First-principles data

formula, space group, system, theory, remark, enthalpy of formation [eV/atom], lab value
SnSiO4, Immm, -, r2SCAN+rVV10, -, -2.3, -
ZrNb3B8, P6/mmm, -, DFT-PBE, -, -0.8, -
orthorhombic Ca1 Ge2 Mg1 Sc1, "Cmmm, No. 65", -, DFT-PBE, doubtful: it includes the strain energy of another functional's geometry, -0.6, -
cubic Ag2O, Pn-3m, -, DFT-r2SCAN, -, -0.1, formation enthalpy = -31.05 kJ/mol (298.15 K)
K3AgCrSeO8, P3m1, -, DFT-r2SCAN, doubtful: it includes the strain energy of another functional's geometry, -1.6, -
cubic Li3 Nb1 S4, "P-43m, No. 215", -, PET-MAD-S 1.6+D3(BJ) (machine-learned potential), -, -1.3, -
monoclinic Hf2 O8 Sn1 Zr1, "Cm, No. 8", -, DFT (LDA), doubtful: it includes the strain energy of another functional's geometry, -3.4, -
Hf2Te3S3, Pm, -, PET-OMat-S (machine-learned potential), doubtful: it includes the strain energy of another functional's geometry, -0.8, -
cubic S3 Se1 Yb4, "Pm-3m, No. 221", -, r2SCAN+rVV10, doubtful: it includes the strain energy of another functional's geometry, -2.7, -
Y4O4TeSe, Cmmm, -, DFT-PBE, doubtful: it includes the strain energy of another functional's geometry, -3.0, -
orthorhombic Cd8 Mg1 Pd2 Pt2 Zn3, "Fmm2, No. 42", -, DFT-r2SCAN, doubtful: it includes the strain energy of another functional's geometry, -0.2, -
V2RuIrO8, P2/m, -, DFT (LDA), -, -2.0, -
tetragonal Ge1 O8 Ta3, "I-42m, No. 121", -, DFT-PBE, -, -2.3, -
orthorhombic Ge1 Ni2 Si1, "Pmn2_1, No. 31", -, SevenNet-l3i5 (machine-learned potential), -, -0.4, -
trigonal Cd6 S1 Se1 Te4, "P3, No. 143", -, PBE+D3(BJ), -, -0.5, -
1T-HfS2, P-3m1, "sheet, 1 layer", PET-OMAD-S+D3(BJ) (machine-learned potential), -, -1.6, -